Calculated properties

We ran r2SCAN+rVV10 on a zero-bias MIM junction of FE Hf₀.₅Zr₀.₅O₂(111) (Pca2_1) with Ru(0001) on both sides (6 cation planes thick, ordered alloy, hcp Ru strained to fit the film, abrupt single-domain model, polarization counted from cubic fluorite, with 1 O removed for each outermost cation at its top interface, polarized away from the top interface) (remark: not checked against measurements) and found that its Pz(mid-film structure) − Pz(cubic fluorite) at zero field is 37.5 μC/cm², its electric displacement field at the center of the film is 38.9 μC/cm², its relative change in out-of-plane lattice spacing from bulk to film center at the same in-plane lattice is -0.1 % and its mean out-of-plane polar cation–anion off-centring in the bulk material is 0.17 angstrom.